Calculated properties

compound & case & functional & remark & E$_{seg}$ relative to a substitutional site in bulk Al (negative if bound) [eV] \\
\hline
Si-doped Al Σ5 (210)[001] symmetric tilt grain boundary (fcc) & Al substitutional site, 2.9 Å off the boundary plane, 1 solute/0.89 nm² & r2SCAN & this method missed its lab check & -0.03 \\